Computed values

[HSE06+D3] C2H12F6N6Ti (No. 12): shortest distance from Ti to its first shell of neighbours = 1.869 Å, longest distance from Ti to its first shell of neighbours = 1.871 Å
[r2SCAN] ZrTiN2 (No. 5): shortest distance from Ti to its first shell of neighbours = 2.114 Å, longest distance from Ti to its first shell of neighbours = 2.268 Å
[r2SCAN] Zr2TiMoN4 (No. 10): shortest distance from Ti to its first shell of neighbours = 2.155 Å, longest distance from Ti to its first shell of neighbours = 2.168 Å